compound; space group; case; functional; remark; magnetic moment per atom [μ_B/atom]
tetragonal PtCo₂Rh(100) slab; I-4m2; 5.5 Å thin film; HSE06; -; 1.51
PrCd2; P6/mmm; -; HSE06; -; 0.96
SnAgAu₄; -; (010) slab, film thickness ~13 Å, plane indexed on the ordered lattice, Co replacing the outermost Au atoms; r2SCAN; -; 0.40
tetragonal Ni₃CoSc₄; P4/mmm; -; BEEF-vdW; -; 0.05
hexagonal NiTiSc(10-10) slab; P-62m; 3.6 Å thin film; HSE06; -; 0.50
monoclinic Fe₁₀Si; C2/m; -; HSE06; -; 2.49
tetragonal GaFe₈(110) slab; I4/mmm; 11.9 Å thin film; r2SCAN; -; 2.38
orthorhombic Zn₂NiPd₃(010) slab; Cmmm; 12.7 Å thin film; r2SCAN; -; 0.15
Ni3Fe; P4/mmm; (110) surface, 3.5 Å film; r2SCAN; -; 1.39
Rh7Ni2; P-31m; (0001) surface, 12.8 Å film; r2SCAN; -; 0.48
Ni₄Co₂Zr; -; (101) slab, thickness t ≈ 11 Å (ordered-cell indices); PBEsol; -; 0.59
tetragonal MnScSi(001) slab; P4/nmm; 13.3 Å thin film; PBEsol; -; 0.67
orthorhombic PdCrV₂; Ama2; -; SOGGA; doubtful; 0.16
rhombohedral vanadium ditelluride (VTe₂); R3m; 2D form, number of layers: 4; r2SCAN+rVV10; -; 0.33
Hf2CrN3; I4/mmm; -; PBEsol; -; 0.40
tetragonal Ir₄Fe₄Cr; I4/mmm; -; mBEEF; -; 1.59